{"formula": "first intermediate in the aqueous cleavage of the Ge-Ge bond of Ge(OH)F2-GeH3 (a cluster model of germanium) by water", "case": "3 further explicit waters, in pure water, associative path; at this point: adduct", "xc": "ωB97M-V/SMD//B3LYP-D4", "WBI(Ge–Ge_leaving)": 0.91, "IAO-derived charge of the germanium center [e]": 1.40, "partial charge on the leaving germanium from intrinsic atomic orbital analysis [e]": 0.27}
{"formula": "the intermediate in the aqueous oxidation of the Ge-Ge bond of Ge(OGeH3)2(GeH3)-GeH3 (a cluster model of germanium under its native oxide) by peracetic acid", "case": "3 further explicit waters, etchant at 1 mol/L, multistep oxidation; at this point: adduct", "xc": "ωB97M-V/SMD//B3LYP-D4", "WBI(Ge–Ge_leaving)": 0.93, "IAO-derived charge of the germanium center [e]": 0.86, "partial charge on the leaving germanium from intrinsic atomic orbital analysis [e]": 0.28}